DFT results

Task: estimate the WC result for MnPd in P4/mmm (at 12 GPa) (remark: not the ground state).
Answer: mean carrier speed at the Fermi energy 5.584 10⁵ m/s, DOS spin polarization near EF -43.39 % and maximum atom-resolved spin moment 3.767 μ_B
When MnPd (CuAuI type, P4/mmm) at ambient pressure is measured, the ordered moment is 4.4 μB (for Mn, 298 K, neutron diffraction).

Task: estimate the r²SCAN result for MnNiSb2 in P-3m1, #164 (remark: not the ground state).
Answer: K0 80 GPa